Computed values

At the B2GP-PLYP-D3(BJ)//ωB97X-D3(BJ) level, the gas-phase dissociative electron attachment e⁻ + VCp(OH) → VCp + OH⁻ (remark: not checked against measurements) shows a thermochemical threshold at 0 K of 3.70 eV.
At the PBEsol on HSE06 geometries level, the complex formed by oxygen-site chlorine and a missing oxygen atom in m-ZrO₂ (charge +2, spin 1/2, on the O site with 3 Zr at a mean 2.09 Å and the O site with 3 Zr at a mean 2.09 Å, about C1 symmetry, nucleus: Zr with 5 O at 2.02 to 2.14 Å and 1 Cl at 2.43 Å, 3.61 Å from the atom with the most spin) shows a net spin within the atom's Voronoi cell of 0.145 electrons.
According to rev-vdW-DF2, the decomposition step of surface-bound cyclic C(CH₃)CH₂CH₂CH₂CH to cyclic C(CH₃)CH₂CH₂CHCH plus adsorbed H on Ir(100) has a TS C···H distance (bond cleavage) of 1.49 Å, an abs(ν_imag) at the TS, rigid slab of 769 1/cm, a net QTAIM charge on the adsorbate in the transition state of 0.00 e and a ZPE(TS) − ZPE(reactant state) of -0.11 eV.
According to LAK on r2SCAN geometries, an O atom (bonded to 2 In and 1 Ga; 3.98 Å from the defect) at an O vacancy holding one H (charge +1; as H on metal; the missing O was bonded to 4 In; nearest metals In at 2.2 Å, In at 2.2 Å, In at 2.4 Å, In at 2.6 Å and In at 3.6 Å) in amorphous In-Ga oxide (In:Ga = 2:1) (remark: such values missed their lab check; a learned potential made the glass; the sign means little, as η is near 1) has a ¹⁷O quadrupole coupling C_Q (eQV_zz/h) of -3.69 MHz.
At the DFT-r2SCAN level, an ordered alloy with Sn on 1 of 8 Ga sites in GaAs (space group F-43m) (neutral Ga7SnAs8 cell of symmetry F-43m, in tension along [111], other stresses relaxed) shows a Ga-As bond length (most elongated bond of this type) under a tensile strain of 0% of 2.488 Å, a Ga-As bond length (most elongated bond of this type) under a tensile strain of 1% of 2.500 Å, a Ga-As bond length (most elongated bond of this type) under a tensile strain of 2.5% of 2.524 Å, a Ga-As bond length (most elongated bond of this type) under a tensile strain of 5% of 2.569 Å, a Ga-As bond length (most elongated bond of this type) under a tensile strain of 7.5% of 2.624 Å and a Ga-As bond length (most elongated bond of this type) under a tensile strain of 10% of 2.688 Å.
According to r2SCAN+rVV10, w-ZnO with 4.17% Al and 2.08% compensating vacancies on the cation sublattice (stress-free, one quasi-random Zn45Al2O48 cell) has a density ρ of 5.607 g/cm³, an effective frequency of polar phonons polarized perpendicular to c of 401 1/cm and an effective polar phonon frequency for E ∥ c of 383 1/cm.
According to rev-vdW-DF2, the band of the O-H stretch of hydrogen-bonded OH bonded to Si (one mode per cell) at the reacting site after the step O-SiMe3* + AlCl3 → O-AlCl2* + SiMe3Cl (earlier: SiMe3(NMe2) binds at O-H and loses NMe2 as HNMe2) on α-cristobalite SiO2(101) with 4.9 single silanols per nm² (1.6 nm² cell) (remark: the product may have lower forms) has a mean internuclear distance r of the bonds taking part in the stretch of 0.983 Å.
At the DFT-r2SCAN level, a V_O–2H complex near the interface of SiO₂ on the polar GaN faces (2.5 Å into the amorphous SiO2 from interface 1, the Ga face, (0001), of GaN against SiO2) (remark: one site in one model; not checked against measurements) shows a total binding energy with respect to 2 isolated H atoms (positive = stable), with the charge state held at 0 of 5.27 eV and an energy released on binding 2 free H atoms, EF = E_CBM of GaN of 5.27 eV.
At the HSE06 (partly with r2SCAN force constants) + T-matrix and Boltzmann transport level, zinc-site yttrium in ZnInGaO₄ (space group R3m) (ordered model, charge +1, no free-carrier scattering, 1e20 defects/cm³) (remark: the same calculation in r2SCAN missed its lab check on dopants that give free carriers; the defect's scattering is probably a little low; the real, disordered material conducts heat much less well) shows a mean phonon relaxation rate due to defect scattering at 0.5 THz of 0.042 ns⁻¹, a mean phonon relaxation rate due to defect scattering at 1 THz of 0.69 ns⁻¹ and a mean phonon relaxation rate due to defect scattering at 1.5 THz of 6.5 ns⁻¹.
At the HSE06 on r2SCAN geometries level, an O atom (bonded to 1 In and 2 Ga; 2.54 Å from the defect) at an O vacancy (charge 0; the missing O was bonded to 3 In and 1 Ga; nearest metals In at 1.7 Å, In at 2.0 Å, In at 2.4 Å, Ga at 2.4 Å and Ga at 3.4 Å) in a-InGaO (In:Ga = 1:1) (remark: such values missed their lab check; a learned potential made the glass) shows a ¹⁷O quadrupole coupling C_Q (eQV_zz/h) of 6.53 MHz.
According to TASK on r2SCAN geometries, ZnS in the cubic F-43m structure with 6.25% of the Zn atoms replaced by Ga (1.6×10²¹ cm⁻³) (periodic array of neutral dopants, at the undoped r2SCAN lattice, no spin-orbit coupling) (remark: not checked against measurements) has a computed majority-spin in-gap impurity band centroid above the valence band edge of 2.85 eV, a computed minimum energy E_min of the impurity-derived majority-spin gap states (vs. VBM) of 2.67 eV, a computed in-gap impurity band (IB) upper edge for majority spin (VBM = 0) of 2.89 eV, a proportion of majority-spin in-gap impurity band states occupied by electrons of 100 %, a Ga contribution to the majority-spin impurity band in the band gap of 41 % and a contribution from the neighbours of Ga to the impurity band in the band gap (majority spin) of 47 %.
According to HSE06 on r2SCAN+rVV10 geometries, Sr/Mo co-doped orthorhombic Pbcn HfO₂ with 6.25% Sr and 6.25% Mo on the cation sites (stress-free, one quasi-random Hf28Sr2Mo2O64 cell) (remark: not checked against measurements) has a computed band gap Eg (counting any defect levels) of 3.58 eV.